Simulation summary

Q: What does r2SCAN meta-GGA give for rhombohedral ThHf2Fe9 in No. 160?
A: The mass density is 10.23 g cm⁻³, the decomposition energy ΔE_d (compound minus competing phases) is 71 meV per atom, the E_coh per atom is 5.11 eV per atom and the electronic density of states at the Fermi level N(E_F) is 0.65 per eV per atom.

Task: estimate the r²SCAN+rVV10 result for monoclinic AgCo2InTe6 in No. 8.
Answer: mass density 7.20 g cm⁻³, decomposition energy ΔE_d (compound minus competing phases) 140 meV per atom, E_coh per atom 3.19 eV per atom and electronic density of states at the Fermi level N(E_F) 0.21 per eV per atom

Task: estimate the r2SCAN meta-GGA result for Ta5Mo2C5 in I4/mmm.
Answer: mass density 13.36 g cm⁻³, E_coh per atom 8.02 eV per atom and electronic density of states at the Fermi level N(E_F) 0.51 per eV per atom

Q: What does r2SCAN meta-GGA give for monoclinic BaSiBi2 in No. 15?
A: The mass density is 7.24 g cm⁻³, the decomposition energy ΔE_d (compound minus competing phases) is 220 meV per atom, the E_coh per atom is 3.20 eV per atom and the electronic density of states at the Fermi level N(E_F) is 0.38 per eV per atom.

Task: estimate the r²SCAN+rVV10 result for triclinic Cu2Mo2S5 in No. 2.
Answer: mass density 5.18 g cm⁻³, decomposition energy ΔE_d (compound minus competing phases) 33 meV per atom, E_coh per atom 4.66 eV per atom and electronic density of states at the Fermi level N(E_F) 0.10 per eV per atom

Q: What does r²SCAN+rVV10 give for orthorhombic Sr2CdAs2 in No. 36?
A: The mass density is 5.10 g cm⁻³, the decomposition energy ΔE_d (compound minus competing phases) is -73 meV per atom and the E_coh per atom is 3.42 eV per atom.

Q: What does r2SCAN meta-GGA give for monoclinic Zn2MoSiN4 in No. 6?
A: The mass density is 6.23 g cm⁻³ and the E_coh per atom is 4.67 eV per atom.

In the lab, NaNbO3 (Pbcm) shows a density of 4.57 g/cm³ (theoretical (X-ray) density).
Q: What does r2SCAN meta-GGA give for triclinic sodium niobium oxide (NaNbO3) in No. 2?
A: The mass density is 3.30 g cm⁻³, the decomposition energy ΔE_d (compound minus competing phases) is 155 meV per atom and the E_coh per atom is 5.79 eV per atom.

Task: estimate the r²SCAN+U result for orthorhombic vanadium(II) phosphate (V3(PO4)2) in No. 64.
Answer: mass density 4.23 g cm⁻³ and decomposition energy ΔE_d (compound minus competing phases) 25 meV per atom

Q: What does r2SCAN meta-GGA give for orthorhombic SrLa3SbSe4 in No. 62?
A: The mass density is 5.56 g cm⁻³, the E_coh per atom is 4.98 eV per atom and the electronic density of states at the Fermi level N(E_F) is 0.03 per eV per atom.

Task: estimate the r²SCAN+U+rVV10 result for CsNa2YAl2V8Si14O46 in P1.
Answer: mass density 2.41 g cm⁻³ and decomposition energy ΔE_d (compound minus competing phases) 81 meV per atom

Q: What does r2SCAN meta-GGA give for monoclinic In2NbO5 in No. 14?
A: The mass density is 5.96 g cm⁻³, the decomposition energy ΔE_d (compound minus competing phases) is 52 meV per atom and the E_coh per atom is 5.40 eV per atom.